Formula & Space group & System & measured & Theory & Remark & Semilocal electron affinity χ = E$_{vac}$ − E$_{C}$ [eV] & Ionisation potential from a semi-local functional [eV] \\
\hline
rhombohedral Mg$_{8}$Mn$_{3}$O$_{11}$ & R$\bar{3}$m, #166 & (10$\bar{1}$22) surface plane & - & r2SCAN+U+rVV10 & - & 0.76 & 4.02 \\
HoScO3 & Pnma & (121) surface & - & r2SCAN+rVV10 & 4f levels left out & 1.72 & 6.85 \\
monoclinic GeSe$_{3}$ & P2$_{1}$/m, #11 & (100) surface plane & - & r2SCAN+rVV10 & about 0.5 eV more on a face of like energy; the crystal distorts in a learned potential & 4.23 & 4.42 \\
cubic Cd$_{4}$TeS$_{3}$ & P$\bar{4}$3m, #215 & (110) surface plane & - & r2SCAN+rVV10 & - & 4.89 & 5.99 \\
monoclinic CuV$_{3}$O$_{8}$ & C2/m, #12 & (110) surface plane & - & r2SCAN+rVV10 & the crystal distorts in a learned potential & 6.05 & 6.26 \\
cubic BTO & Pm$\bar{3}$m, #221 & (211) surface plane & BaTiO3 (phase not stated): electron affinity 3.82 eV (conduction band minimum relative to vacuum) & r2SCAN+rVV10 & the crystal distorts in a learned potential & 3.94 & 6.13 \\
monoclinic NaGa(SeO$_{4}$)$_{2}$ & C2/m, #12 & (001) surface plane & - & r2SCAN+rVV10 & - & 3.07 & 6.56 \\
wurtzite-stannite Cu2CdGeS4 & Pmn21 & (010) surface & - & DFT (r2SCAN) & - & 4.41 & 5.22 \\
cubic CaY$_{2}$O$_{4}$ & Fd$\bar{3}$m, #227 & (100) surface plane & - & r2SCAN+rVV10 & - & 0.54 & 5.32 \\
orthorhombic CsCuO & Cmcm, #63 & (110) surface plane & - & DFT (r2SCAN) & - & 0.40 & 1.84 \\
monoclinic tristrontium tungstate & P2$_{1}$/c, #14 & (001) surface plane & - & DFT (r2SCAN) & from the mean of two faces 0.9 eV apart; about 1.1 eV more on a face of like energy & 1.66 & 5.17 \\
monoclinic Sc$_{2}$SnO$_{5}$ & C2/c, #15 & (310) surface plane & - & DFT (r2SCAN) & about 0.5 eV less on a face of like energy & 2.72 & 6.78 \\